Computed values

Within LDA, KRuOCl4 [C2/m, No. 12] is found to have a calculated E_gap of 0.00 eV. the (11-20) V4ZnGeC2 surface [P-6m2, No. 187] (5.9 Å thick) was studied in HSE06, where its DOS within ~0.2 eV of EF equals 0.492 states/eV per atom. the (110) Ag3Cu7 surface [P4/mmm, No. 123] (8.0 Å thick) was studied in r2SCAN+rVV10 (remark: doubtful), where its work function φ equals 4.68 eV. Within LDA, Sn2SSe [Pmc21] is found to have a volume of 24.4 Å^3/atom. Va_In⁰ (next to 3 As and 1 Sb) in In3AlAs3Sb [Pmm2, No. 25] (32-atom supercell, referenced to the pure elements) was studied in r2SCAN+D4, where its defect formation enthalpy ΔHf equals 3.62 eV. Within r2SCAN+SOC, Ge substituting for Sb in La3Sb [Pm-3m] (1 in 8) (remark: doubtful: it includes the strain energy of another functional's geometry) is found to have a substitution energy E_sub of 1.13 eV. Pt_Au in L11 AuCu (substituted fraction x = 1/16) was studied in HSE06, where its substitution energy E_sub equals -0.33 eV. Within PBEsol, Re_Ta in γ′-TaCo3 (substituted fraction x = 1/8) is found to have a DOS within ~0.4 eV of EF of 1.002 states/eV per atom. The (110) surface of Hf2VC3 [I4/mmm] (6.7 Å film) was studied in r²SCAN, where its DOS within ~0.2 eV of EF equals 0.325 states/eV per atom. AgAl3AsPTe2 [I212121] was studied in r²SCAN, where its harmonic average of the effective mass of holes over crystal directions equals 0.669 mₑ and its AgAl3As2Te2–AgAl3P2Te2 mixing energy (P-4m2 endmembers as reference) equals 0.637 meV/atom. Hf4IrRh3As4 [P-43m, No. 215] was studied in PBEsol (remark: doubtful: the gap is so narrow that the bands may be inverted), where its me* equals 0.11 mₑ. Within MS-B86bl, S_Cd⁰ in Pb2CdSSe2 [I4mm, No. 107] (30-atom supercell, referenced to the pure elements) (remark: doubtful: it includes the strain energy of another functional's geometry) is found to have a defect formation enthalpy ΔHf of 2.58 eV. Within rMS-RPBEl, Au_Ag in AgCu2 [Fd-3m, No. 227] (substituted fraction x = 1/8) is found to have a DOS within ~0.4 eV of EF of 0.316 states/eV per atom. Within PBEsol, BaSrTiSnO6 [F-43m, No. 216] is found to have a bulk modulus K of 168 GPa. Rb2PbO3 [Pnma, No. 62] was studied in HSE03, where its calculated smallest valence-to-conduction band gap at the same k-point equals 2.555 eV. the (101) Hf5Co4Pd surface [P4/mmm, No. 123] (9.2 Å thick) was studied in r²SCAN (remark: doubtful), where its magnetic moment per atom equals 0.48 μ_B/atom. Within HSE03+SOC, a slab cut parallel to the (100) plane of Sc3SiN (around 9 Å in thickness, indices relative to the ordered structure's axes) is found to have a DOS within ~0.2 eV of EF of 0.703 states/eV per atom. Within r2SCAN+rVV10, In_Ag in AgAlO2 (silver aluminate) [Pna2_1, No. 33] (substituted fraction x = 1/8) (remark: doubtful: it includes the strain energy of another functional's geometry) is found to have a substitution energy E_sub of -0.62 eV. Within LDA, the (100) BaGa2Si2 surface [Cmcm, No. 63] (4.3 Å thick) is found to have a work function φ of 3.51 eV. the (110) CoNi2Ga3 surface [P4/mmm, No. 123] (8.0 Å thick) was studied in HSE06, where its DOS within ~0.2 eV of EF equals 0.266 states/eV per atom. CaIrO4 [P2_1/c, No. 14] was studied in PBEsol, where its DOS within ~0.4 eV of EF equals 0.665 states/eV per atom, its spin polarisation of the electronic states near the Fermi level equals 10.20 % and its highest spin magnetic moment among all atomic sites equals 0.280 μB. The (10-10) surface of CsKNa2Te2 [P-3m1] (18.5 Å film) was studied in LDA (remark: doubtful: it includes the strain energy of another functional's geometry), where its surface energy σ equals 0.50 J/m^2. Within PET-OMat-S (machine-learned potential), a neutral Te vacancy (next to 2 Mg, 3 Pb and 1 Sn) in MgPb3Sn2Te6 [P-1] (36-atom cell, from the pure elements) is found to have a defect formation enthalpy ΔHf of 2.00 eV. Within r2SCAN+SOC, Va_Y⁰ in YCu2Ga2 [I4/mmm, No. 139] (25-atom supercell, referenced to the pure elements) (remark: doubtful: it includes the strain energy of another functional's geometry) is found to have a defect formation enthalpy ΔHf of 4.43 eV. Within SevenNet-0 (machine-learned potential), Ba3LaO4 [C2/m, No. 12] (remark: without LO-TO splitting) is found to have a highest phonon wavenumber at q = 0 (without LO–TO splitting) of 306 cm⁻¹. A neutral Y vacancy in YRh3P [I4mm] (25-atom cell, from the pure elements) was studied in PBEsol, where its defect formation enthalpy ΔHf equals 5.48 eV. Va_Fe⁰ in spinel Yb2FeS4 (28-atom simulation cell) was studied in r²SCAN (remark: 4f moments left out), where its DOS within ~0.4 eV of EF equals 0.239 states/eV per atom, its spin polarisation of the electronic states near the Fermi level equals -97.48 %, its net magnetic moment of the simulation cell (spin only) equals 14 μB and its highest spin magnetic moment among all atomic sites equals 3.618 μB. Within r²SCAN, the (100) CaAuGa surface [Imm2, No. 44] (6.7 Å thick) is found to have a DOS within ~0.2 eV of EF of 0.670 states/eV per atom. Within BLYP, Br_F in SrCuSF [P4/nmm, No. 129] (substituted fraction x = 1/8) (remark: doubtful: it includes the strain energy of another functional's geometry) is found to have a substitution energy E_sub of 4.72 eV. Within rev-vdW-DF2, a 2D form of ordered GaSe0.5S0.5 [P-3m1, No. 164] (2-layer slab) is found to have an energy of cleavage of 0.25 J/m^2. Within PBEsol, Ag_Pt (site 2 of 2) in La3IrPt2 [C2/m, No. 12] (substituted fraction x = 1/12) (remark: doubtful) is found to have a substitution energy E_sub of 1.96 eV. Within PBEsol, a slab cut parallel to the (110) plane of Hf5RuRh4 (ca. 9 Å thick) is found to have a lattice parameter a of 4.636 Å, a unit cell dimension b of 15.63 Å, an average nearest-neighbor distance of 2.686 Å and a separation of the outermost nuclei along the surface normal of 7.029 Å.